Calculated properties

Task: estimate the rev-vdW-DF2 result for the dissociation of adsorbed CH₃C(CH₃)NH into adsorbed CH₃C(CH₃)N and H on Mo(321) (remark: this method missed its lab check).
Answer: activation barrier relative to the adsorbed reactant 0.82 eV and apparent activation energy relative to the gas-phase reactant -1.55 eV

Task: estimate the rev-vdW-DF2 result for the dissociation of adsorbed HfCl₂ into adsorbed HfCl and Cl on the Hf/N-terminated HfN(100) surface (remark: this method missed its lab check).
Answer: activation barrier relative to the adsorbed reactant 1.28 eV

Task: estimate the RPBE//rev-vdW-DF2 result for SiHOH_ads → SiOH_ads + H_ads on silicon-terminated Mo₃Si(110) (remark: the top lies below the separated reactants or products).
Answer: activation barrier relative to the adsorbed reactant 0.21 eV

Task: estimate the RPBE//rev-vdW-DF2 result for the reaction Ti(cyclo[CCHCHCHCH])Cl3* → TiCl3* + cyclo[CCHCHCHCH]* on Al-terminated Al3Ti(110).
Answer: activation barrier relative to the adsorbed reactant 0.57 eV